* monoclinic HfO2 in P21/c, Zr on Hf's site next to a vacancy of O, charge +1, spin 1/2, on the O site with 3 Hf at a mean 2.08 Å, about C1 symmetry, nucleus: Hf with 7 O at 2.05 to 2.25 Å, 3.4 Å from the atom with the most spin: HSE06 (remark: the isotropic part lacks core polarization) principal ¹⁷⁷Hf hyperfine value (smallest in size) 13.3 MHz, principal ¹⁷⁷Hf hyperfine value (middle in size) 13.8 MHz, principal ¹⁷⁷Hf hyperfine value (largest in size) 14.7 MHz